We ran r2SCAN with HSE06 band edges on substitutional Zn on the Ba site (ZnBa) in rhombohedral BaTiO3 (chemical potentials referenced to the elemental phases) (remark: not checked against measurements) and found that its defect formation energy with EF halfway between the VBM and CBM is 5.49 eV and its energetically most favorable charge state, Fermi level halfway between VBM and CBM is 0.00 e.

We ran HSE on substitutional P on the Bi site (PBi) in BiSbTe3 (P2/m) (ordered alloy, chemical potentials referenced to the elemental phases) (remark: an unsure finite-size correction; not checked against measurements) and found that its defect formation energy with EF halfway between the VBM and CBM is 1.18 eV, its energetically most favorable charge state, Fermi level halfway between VBM and CBM is 0.00 e and its charge-state 0 formation energy (EF at the VB maximum) is 1.18 eV.